First-principles data

* bare (0001) face of cobalt, Hf(NO3)4 adsorbed, 0.84 nm² slab cell, gas phase at 10 Pa: transition-state theory on optB88-vdW//r2SCAN+rVV10 (remark: not checked against measurements; a lower, reacted state exists) lg θeq for molecular adsorption at 250 °C, with no reactions considered 0.0
* sulfur adatom on free-standing monolayer hexagonal BN: HSE06 (remark: such values missed their lab check) (1+/0) CTL above the VBM -0.19 eV, charge-state transition energy E(+1/0) on the absolute vacuum scale -6.76 eV, acceptor ionization energy (0/1-) 3.67 eV, charge-state transition energy E(0/-1) on the absolute vacuum scale -2.90 eV
* the gas-phase ligand exchange Ru(EtCp)2 + AlH3 → RuH(EtCp) + AlH2(EtCp): ωB97M-V//ωB97X-D3(BJ) (remark: not checked against measurements) ΔH_rxn at 298 K 274.7 kJ/mol, ΔG_rxn (100 °C, 1 bar) 247.6 kJ/mol, ΔG_rxn (200 °C, 1 bar) 240.0 kJ/mol, ΔG_rxn (300 °C, 1 bar) 232.3 kJ/mol, ΔG_rxn (400 °C, 1 bar) 224.5 kJ/mol
* bare (0001) face of ruthenium, reaction [C2H3O2]* + AlMe2(OiPr) → Me* + [C2H3O2]AlMe(OiPr)* (AlMe2(OiPr) = isopropoxodimethylaluminium) at a full inhibitor layer of acetic acid (bound by AcOH → C2H3O2* + ½ H2; 7.6 per nm²), less one molecule per cell,, 1.57 nm² surface unit cell: rev-vdW-DF2//r2SCAN+rVV10 (remark: not checked against measurements) TS energy relative to separated reactants -0.29 eV, activation barrier from the adsorbed state 0.44 eV, reaction energy to the adsorbed products, relative to the separated reactants -1.61 eV